Calculations on Ca₃YS₄ in Pmmm, no. 47 with DFT-r2SCAN yield an interband ε_2 at 3 eV of 0.14 and an interband ε_2 at 5 eV of 4.2.

Calculations on TiMnCu₄In₂ in P4/mmm, no. 123 with DFT-r2SCAN yield a magnetic moment at the Ti site of 0.23 μB and a magnetic moment at the Mn site of 4.01 μB.

With DFT-r2SCAN, we obtain for V₂FeB₂ in Immm, no. 71 a V 3d partial density of states at the Fermi level per eV per V atom of 0.65, a Fe 3d partial density of states at the Fermi level per eV per Fe atom of 0.64 and a B 2p partial density of states at the Fermi level per eV per B atom of 0.083.

Calculations on Li2MgN2H2 in Pbcn with DFT-r2SCAN yield an average partial charge on lithium by Bader partitioning of 0.87 e, an average partial charge on magnesium by Bader partitioning of 1.68 e, an average partial charge on nitrogen by Bader partitioning of -1.98 e and an average partial charge on hydrogen by Bader partitioning of 0.27 e.

With r2SCAN shifted to the HSE06 gap + SOC, we obtain for K₂Pb₂Te₂S in C2/m, no. 12 a static index of refraction (electronic only) of 2.98, an optical permittivity ε_opt of 8.89, a refractive index n (λ = 589 nm) of 2.89, a Δn (long-wavelength limit) of 0.617, a birefringence at 589 nm of 0.412 and a direct absorption edge (α = 1 μm⁻¹) of 1.11 eV.

With r2SCAN+rVV10, we obtain for Sr₂SBr₂ in P3̄m1, no. 164 an electron eff. mass (ab plane) of 0.53 mₑ and a m_e*[001] of 0.94 mₑ.

Calculations on Ba₂TmCu₃O₆ in P4/mmm, no. 123 with r2SCAN shifted to the HSE06 gap yield an index of refraction at 589 nm for light polarized perpendicular to the c-axis of 2.43 and a refractive index along the c axis at 589 nm of 2.00.

With DFT-r2SCAN, we obtain for La₂RhPt₇Ge in Amm2, no. 38 an electronic density of states at the Fermi level N(E_F) of 0.43 per eV per atom.

With DFT-r2SCAN, we obtain for MnAg₃Au₄ in I4/mmm, no. 139 an interband ε_2 at 0.5 eV of 27, an interband ε_2 at 0.75 eV of 22, an interband ε_2 at 1 eV of 30, an interband ε_2 at 1.25 eV of 20, an interband ε_2 at 1.5 eV of 11 and an interband ε_2 at 2 eV of 6.9.

Calculations on TlHgPF₆ in Cm, no. 8 with r2SCAN shifted to the HSE06 gap + SOC yield a static index of refraction (electronic only) of 1.89, an optical permittivity ε_opt of 3.59, a refractive index n (λ = 589 nm) of 2.00, a Δn (long-wavelength limit) of 0.290, a birefringence at 589 nm of 0.411 and a direct absorption edge (α = 1 μm⁻¹) of 3.36 eV.

With r2SCAN+U, we obtain for AgCu3F9 in P21 a cell volume per atom of 12.0 Å^3/atom.

With r2SCAN+rVV10 shifted to the HSE06 gap, we obtain for LaPmBr₅ in P2₁/m, no. 11 (remark: 4f levels left out) a computed absorption onset energy minus bandgap of 0.17 eV, a direct absorption edge (α = 10 μm⁻¹) of 1.48 eV, a direct absorption coefficient at 589 nm of 5.6 per μm and an ideal PCE at 0.5 μm absorber thickness (direct transitions only) of 25.7 %.